First-principles data

1. clean copper (111) surface, bis(ethylcyclopentadienyl)ruthenium adsorbed on a full inhibitor layer of imidazole (bound by imidazole → C3H3N2* + ½ H2; 6.1 per nm²), lateral cell area: 1.48 nm²: transition-state theory on rev-vdW-DF2//r2SCAN+rVV10 (remark: not checked against measurements; with estimated vibrations) decadic logarithm of the molecular desorption rate constant in s⁻¹ at 150 °C 12.5
2. a-Si2N2O (NH2: 1.7 nm⁻², OH: 3.4 nm⁻², NH: 3.4 nm⁻²), bis(ethylcyclopentadienyl)ruthenium adsorbed on a full inhibitor layer of (dimethylamino)trimethylsilane (bound by SiMe3(NMe2) + H* → SiC3H9* + C2H7N; 2.5 per nm²), less one molecule per cell,, lateral cell area: 1.18 nm²: transition-state theory on rev-vdW-DF2//r2SCAN+rVV10 (remark: not checked against measurements; one patch of a glass that a learned potential made; the slab has a lower form; with estimated vibrations) decadic logarithm of the molecular desorption rate constant in s⁻¹ at 150 °C 11.9
3. bare TiN(100), (cyclopentadienyl)tris(dimethylamido)zirconium adsorbed on a full inhibitor layer of aniline (bound by aniline → C6H6N* + ½ H2; 4.5 per nm²), 1.78 nm² cell: transition-state theory on optB88-vdW//r2SCAN+rVV10 (remark: not checked against measurements; its electronic state is in doubt; with estimated vibrations) decadic logarithm of the molecular desorption rate constant in s⁻¹ at 150 °C 10.9, decadic logarithm of the molecular desorption rate constant in s⁻¹ at 250 °C 12.4
4. amorphous HfO2 with 6.7×10¹⁴ OH/cm², HfCl4 adsorbed on a full inhibitor layer of aniline (bound by aniline + OH* → C6H6N* + H2O; 4.2 per nm²), less one molecule per cell,, lateral cell area: 1.19 nm²: transition-state theory on ωB97M-V//r2SCAN+rVV10 (remark: not checked against measurements; it binds more strongly between the inhibitors; one patch of a glass that a learned potential made; rates may be too high at low temperature; with estimated vibrations) decadic logarithm of the molecular desorption rate constant in s⁻¹ at 150 °C 6.0, decadic logarithm of the molecular desorption rate constant in s⁻¹ at 250 °C 8.4, decadic logarithm of the molecular desorption rate constant in s⁻¹ at 350 °C 9.9
5. methylated amorphous SiO2 (a model of SiOCH), with 2.8 Si-CH3 and 1.4 OH per nm², tricarbonyl(trimethylenemethane)ruthenium adsorbed on a full inhibitor layer of 1,3-diisopropylimidazol-2-ylidene (bound by IiPr + H* → C9H17N2*; 0.7 per nm²), 1.45 nm² cell: transition-state theory on ωB97M-V//r2SCAN+rVV10 (remark: not checked against measurements; one patch of a glass that a learned potential made; the slab may have a lower form; with estimated vibrations) decadic logarithm of the molecular desorption rate constant in s⁻¹ at 150 °C 11.7, decadic logarithm of the molecular desorption rate constant in s⁻¹ at 250 °C 12.8
6. clean ruthenium (0001) surface, (cyclopentadienyl)tris(dimethylamido)hafnium adsorbed on a full inhibitor layer of butyltrihydroxysilane (bound by Si(nBu)(OH)3 → SiC4H11O3* + ½ H2; 5.1 per nm²), lateral cell area: 1.57 nm²: transition-state theory on r2SCAN+rVV10 (remark: not checked against measurements; with estimated vibrations) decadic logarithm of the molecular desorption rate constant in s⁻¹ at 150 °C 12.0
7. clean tungsten (110) surface, HfCl4 adsorbed on a full inhibitor layer of butanethiol (bound by BuSH → C4H9S* + ½ H2; 6.1 per nm²), lateral cell area: 1.48 nm²: transition-state theory on optB88-vdW//r2SCAN+rVV10 (remark: not checked against measurements; with estimated vibrations) decadic logarithm of the molecular desorption rate constant in s⁻¹ at 150 °C 12.7
8. Si(100)-(2×1), with one Cl on each dimer atom, tetrakis(ethylmethylamido)hafnium adsorbed, 1.18 nm² cell: transition-state theory on rev-vdW-DF2//r2SCAN+rVV10 (remark: not checked against measurements; an electron probably moves on adsorption; crowded by its periodic images) decadic logarithm of the molecular desorption rate constant in s⁻¹ at 150 °C 12.1
9. OH/4H-SiC(0001) (one OH on every first-layer Si), tricarbonyl(2,3-dimethylbutadiene)ruthenium adsorbed, lateral cell area: 0.98 nm²: transition-state theory on r2SCAN+rVV10 (remark: not checked against measurements; on the hexagonally stacked one of this polytype's two terraces) decadic logarithm of the molecular desorption rate constant in s⁻¹ at 150 °C 11.9
10. hydroxylated monoclinic ZrO2(-111), with 4.5 bridging OH per nm², carrying the product of O-H* + Mo(MeCp)(CO)2(NO) → O-Mo(CO)2(NO)* + MeCpH, H2 adsorbed, lateral cell area: 1.33 nm²: transition-state theory on optB88-vdW//r2SCAN+rVV10 (remark: not checked against measurements; the reference surface relaxed to a lower form) decadic logarithm of the molecular desorption rate constant in s⁻¹ at 150 °C 12.0, decadic logarithm of the molecular desorption rate constant in s⁻¹ at 250 °C 12.0, decadic logarithm of the molecular desorption rate constant in s⁻¹ at 350 °C 12.0, decadic logarithm of the molecular desorption rate constant in s⁻¹ at 450 °C 12.0
11. amorphous Si3N4 with 4.3 NH2 and 4.3 NH per nm², (cyclopentadienyl)tris(dimethylamido)hafnium adsorbed on a full inhibitor layer of octylphosphonic acid (bound by OctPO3H2 + NH2* → PC8H18O3* + NH3; 4.3 per nm²), 1.16 nm² cell: transition-state theory on optB88-vdW//r2SCAN+rVV10 (remark: not checked against measurements; one patch of a glass that a learned potential made; the slab has a lower form; with estimated vibrations) decadic logarithm of the molecular desorption rate constant in s⁻¹ at 150 °C 9.9, decadic logarithm of the molecular desorption rate constant in s⁻¹ at 250 °C 11.6, decadic logarithm of the molecular desorption rate constant in s⁻¹ at 350 °C 12.8
12. amorphous WO3 with 4.1 OH per nm² (a model of tungsten's native oxide), carrying the product of Mo(C6H6)2 → Mo(C6H6)* + C6H6, H2 adsorbed, 1.46 nm² cell: transition-state theory on optB88-vdW//r2SCAN+rVV10 (remark: not checked against measurements; one patch of a glass that a learned potential made; the precursor's own reaction is doubtful) decadic logarithm of the molecular desorption rate constant in s⁻¹ at 150 °C 12.7, decadic logarithm of the molecular desorption rate constant in s⁻¹ at 250 °C 12.8, decadic logarithm of the molecular desorption rate constant in s⁻¹ at 350 °C 12.9, decadic logarithm of the molecular desorption rate constant in s⁻¹ at 450 °C 12.9